DFT results

r2SCAN+rVV10 run on bare Pt(111), reaction MoO2Cl2 → MoOCl2* + O* (dissociative adsorption), 1.07 nm² cell (remark: its electronic state is in doubt; other bonds change too) finished: zero-point correction to the activation barrier (from the start of the path) = -0.02 eV, zero-point correction to the transition-state energy (relative to the separated reactants) = -0.01 eV, zero-point correction to the reaction energy (from the separated reactants to the product) = -0.01 eV
DFT-r2SCAN run on am-Ga2O3, O atom (bonded to 3 Ga; 2.56 Å from the defect) at interstitial H (charge -1; as a hydroxyl; nearest metals Ga at 2.0 Å, Ga at 2.5 Å, Ga at 2.5 Å, Ga at 3.1 Å and Ga at 3.7 Å) (remark: not checked against measurements; a learned potential made the glass; metals trap two of the electrons, and in HSE06 such forms are almost never as stable as charge +1; without the cell's charged background, about 0.2 eV higher per unit of positive charge; with the core hole its sign may differ) finished: initial-state O 1s binding-energy shift (relative to its element's mean in the defect-free film) = -0.44 eV, initial-state O 1s binding-energy shift (relative to the same atom without the defect) = -0.48 eV
DFT (LDA) run on HfO2:Sn (Pca2₁, Sn on 3.12% of cation sites), zero stress, single Hf31SnO64 SQS, single domain, axis 1 ∥ long axis, axis 3 ∥ P (fluorite reference) (remark: not checked against measurements) finished: elastic constant C11 = 423 GPa, elastic constant C22 = 417 GPa, elastic constant C33 = 401 GPa, elastic constant C23 = 139 GPa, elastic constant C13 = 131 GPa, elastic constant C12 = 170 GPa
optB86b-vdW run on pair of Ga2Se3 monolayers isostructural with α-In2Se3 and stacked fourfold side to fourfold side as AcBbA (lower) and BcCaB (upper), stacking listed bottom to top, anions in uppercase (remark: not checked against measurements; sensitive to the choice of valence shells) finished: interlayer spacing between the facing atomic planes = 3.207 Å
HISS run on interstitial H near the interface of amorphous HfO2 on amorphous InGaZnO4, 3.3 Å into the amorphous HfO2 from interface 2, bonded to 1 O at charge +1, bonded to 1 Hf + 1 In at charge -1, Fermi level at the VBM of amorphous InGaZnO4, against H2 molecules (remark: one site in one model; its depth differs with its charge; not checked against measurements) finished: formation energy (charge -1) = 4.77 eV
PBEsol on HSE06 geometries run on monoclinic HfO2 (#14), Ta interstitial defect, charge -2, spin 1/2, about C1 symmetry, nucleus: Hf with 7 O at 2.04 to 2.28 Å, 3.5 Å from the atom with the most spin (remark: hardly checked against measurements for such a metal; this charge is never the stable one; the orbital term is left out, and may be large; the isotropic part lacks core polarization) finished: isotropic ¹⁷⁷Hf hyperfine coupling a = -5.88 MHz, axial ¹⁷⁷Hf hyperfine coupling b (A∥ = a + 2b) = -0.81 MHz
PW6B95-D3(BJ)//ωB97X-D3(BJ) run on gaseous IrH(acac)(NH2), acac: acetylacetonate finished: energy of the triplet relative to the singlet = 36.9 kJ/mol
CCSD(T)//ωB97X-D3(BJ) run on gas-phase dissociative ionization e⁻ + Ni(CO)(CNMe) → Ni(CNMe)⁺ + CO + 2 e⁻, CNMe: methyl isocyanide (remark: not checked against measurements; a large triples correction) finished: thermochemical threshold energy at 0 K = 8.54 eV
DFT-r2SCAN run on amorphous In-Ga-O with In:Ga = 1:5, In atom (bonded to 6 O and 1 H; to 6 O without the defect; 2.29 Å from the defect) at interstitial H (charge -1; as H on metal; nearest metals Ga at 1.7 Å, In at 2.3 Å, Ga at 2.5 Å, In at 2.8 Å and In at 3.1 Å) (remark: not checked against measurements; a learned potential made the glass; usually not the lowest form at this charge; without the cell's charged background, about 0.2 eV higher per unit of positive charge; with the core hole its sign may differ) finished: initial-state In 1s binding-energy shift (relative to its element's mean in the defect-free film) = 0.12 eV, initial-state In 1s binding-energy shift (relative to the same atom without the defect) = -0.08 eV
ωB97M-V//ωB97X-D3(BJ) run on gas-phase dissociation Al(iPr)3⁺ → Al(iPr)2 + iPr⁺ (remark: not checked against measurements) finished: dissociation energy at 0 K = 2.66 eV
DFT-PBEsol run on polar orthorhombic ZrO2 (space group 29) with cation-site Sr at 3.12% and compensating O vacancies on 1.56% of the O sublattice, (001) thin film under -2% epitaxial strain, equal biaxial, one Zr31SrO63 SQS supercell, single-domain, Cartesian 1 along the longest lattice vector of the polar cell, 3 along +P with fluorite as the zero of polarization (remark: not checked against measurements; functionals disagree widely) finished: piezoelectric constant d33,f of a clamped film (along its normal) = -2.52 pm/V
ωB97M-V/C-PCM//B3LYP-D4 with no outer waters run on reaction [Ir(H2O)6]³⁺ + Cl⁻ ⇌ [IrCl(H2O)5]²⁺ + H2O in aqueous solution (remark: the same calculation in ωB97M-V/SMD missed its lab check; a structure keeps a stray imaginary mode) finished: log10 of the binding constant at 25 °C = 19.3